DFT results

| formula | space group | method | remark | highest phonon wavenumber at q = 0 (without LO–TO splitting) [cm^-1] |
|---|---|---|---|---|
| Pb3Zn3WO6(PO4)2 | P321 | r2SCAN | without LO-TO splitting | 1067 |
| α-MgPd3 | I4/mmm | r2SCAN | without LO-TO splitting | 254 |
| monoclinic MnNiBa2ClF7 | P21/m | r²SCAN+U | has imaginary modes; without LO-TO splitting | 500 |
| orthorhombic Al10Ge2O19 | Cmc21 | r2SCAN | without LO-TO splitting | 1027 |
| rhombohedral GaLiSiO4 | R3 | r2SCAN | without LO-TO splitting | 1030 |
| monoclinic PdP2O6 | C2/c | r2SCAN | has imaginary modes; without LO-TO splitting | 1289 |
| rhombohedral Co3Fe3Si2 | R3m | r2SCAN | without LO-TO splitting | 346 |
| trigonal RhCoAgF6 | P312 | r²SCAN+U | without LO-TO splitting | 501 |
| orthorhombic TaCa3N3 | Cmcm | r2SCAN | without LO-TO splitting | 803 |
| CaCoTeO6 | C2 | r²SCAN+U | without LO-TO splitting | 713 |
| triclinic FrSbBrF3 | P-1 | r2SCAN | without LO-TO splitting | 551 |
| cubic AgPF6 | Fm-3m | r2SCAN | has imaginary modes; without LO-TO splitting | 795 |